Computed values

wurtzite GaN (space group P63mc), vacancy of Ga next to a vacancy of N, charge -1, spin 1/2, about C1 symmetry, nucleus: Ga with 4 N at 1.85 to 1.98 Å, 3.87 Å from the atom with the most spin / PBEsol on HSE06 geometries / quadrupole coupling eQVzz/h of ⁶⁹Ga: -25.7 MHz / net spin on the atom (in its Voronoi cell): 0.000 electrons
monoclinic Ga2O3, nitrogen-carbon pair (N_O–C_O), charge 0, spin 1/2, on the O site with 3 Ga at a mean 1.87 Å and the O site with 3 Ga at a mean 1.87 Å, about Cs symmetry, nucleus: Ga with 5 O at 1.94 to 2.10 Å and 1 N at 2.06 Å, 2.94 Å from the atom with the most spin / r²SCAN on HSE06 geometries (remark: this charge is never the stable one) / quadrupole coupling eQVzz/h of ⁶⁹Ga: 13.7 MHz / net spin on the atom (in its Voronoi cell): 0.000 electrons